DFT results

We ran r2SCAN on r2SCAN+rVV10 geometries on an unsupported (100) nanosheet comprising 6 cationic layers of m-ZrO2 (P21/c) (2 HCl adsorbed on each surface per 28 Å² cell) (remark: not checked against measurements) and found that its surface energy (mean of both faces, relative to the crystal and free HCl at 0 K) is -0.2 J/m2, its energy relative to the bulk monoclinic (P21/c) phase and free HCl at 0 K is -58.8 meV per cation and its energy change from the bare film (per HCl taken up, negative if favorable) is -1.672 eV. We ran r2SCAN+rVV10 on a free-standing (101) film of 8 cation layers cut from polar orthorhombic (Pca21) Hf0.5Zr0.5O2 (polar axis c, Hf and Zr in alternate planes, with 1 × (F⁻ added on the positive face and O replaced by F on the negative face) per 37 Å² cell) (remark: not checked against measurements) and found that its surface energy (mean of both faces, relative to the crystal and free HF and H2O at 0 K) is 1.3 J/m2, its energy relative to the bulk monoclinic (P21/c) phase and free HF and H2O at 0 K is 404.5 meV per cation, its energy of the crystal that it was cut from relative to the bulk monoclinic (P21/c) phase is 38.7 meV per cation, its energy change from the bare film (per pair of charges put on the faces, taking up HF and giving off H2O, negative if favorable) is -4.286 eV, its vacuum level at the polarization's positive face minus that at its negative face is -0.51 eV and its change in ionisation energy from the bare film (from the bulk band edge, mean of both faces) is 0.62 eV. When a free-standing (111) film of 2 cation layers cut from monoclinic (P21/c) HfO2 (bare) is calculated with r2SCAN+rVV10 (remark: not checked against measurements), the surface energy (mean of both faces) is 1.7 J/m2, the energy relative to the bulk monoclinic (P21/c) phase is 1275.4 meV per cation and the magnitude of the difference between its faces' vacuum levels is 0.00 eV.